Formula  Space group  System  Functional  Remark  Result
PtPd8As2  P-1  neutral Pd vacancy (next to 2 As), 33-atom cell, from the pure elements  GGA-PBEsol  -  defect formation energy 1.03 eV
SnPb₄S₃Se₂  Imm2  (010)-oriented surface, t_film = 11.9 Å  r2SCAN meta-GGA  -  ionization potential 4.45 eV
Ga₄CuIr₂Sr  R3̄m  (112̄0)-oriented surface, t_film = 4.2 Å  r2SCAN meta-GGA  -  surface energy 1.07 J/m²
Zn₄Ru  I4/m  -  GGA-PBEsol  without LO-TO splitting  top optical phonon 218 cm⁻¹
Ba₃SiCl₂  Immm  -  PBEsol+D3  -  computed gap between filled and empty levels 0.000 eV
Al₆NiTa  C2  -  r2SCAN meta-GGA  -  density of states within about 0.4 eV of the Fermi level 0.318 states/eV per atom
ZrTaNb2  P4/mmm  W substituting for Nb, 12.5% W  r2SCAN meta-GGA  -  density of states within about 0.4 eV of the Fermi level 1.392 states/eV per atom
ZnRhY  P6̄2m  -  r2SCAN meta-GGA  -  density of states within about 0.2 eV of the Fermi level 0.490 states/eV per atom
CuAu-I-type MnPt  -  Ta_Mn, 1-in-16 replacement  GGA-PBEsol  -  mean distance from the doped site to its 12 nearest neighbours 2.733 Å; change in volume per atom 0.967 %
CrW₅  C2/m  -  MACE-MPA-0 (machine-learned potential)  without LO-TO splitting  top optical phonon 268 cm⁻¹
Ni₃La₂P₄  P4̄m2  Co_Ni (site 3 of 3), 1-in-12 replacement  r2SCAN+rVV10  -  density of states within about 0.4 eV of the Fermi level 0.426 states/eV per atom
Sc8Ag3AuHg2Al2  Cm  -  r2SCAN meta-GGA  -  energy of formation -0.48 eV per atom
In₅NP₄  I4̄  Ge_P, 1-in-16 replacement  r2SCAN meta-GGA  -  computed widest gap near the Fermi level 0.306 eV; computed gap between filled and empty levels 0.000 eV
InAl2Sb3  Pm  neutral In vacancy (site 2 of 2), 24-atom cell, from the pure elements  PET-OMat-S+D3(BJ) (machine-learned potential)  -  defect formation energy 2.25 eV
Mg3Pd2Ag3  P-62m  neutral Mg vacancy, 24-atom cell, from the pure elements  MS-B86bl  doubtful: it includes the strain energy of another functional's geometry  defect formation energy 2.12 eV
CaPb2Te3  -  (010) film, about 10 Å thick, with Ba for the outermost Ca  WC  -  computed band gap 0.97 eV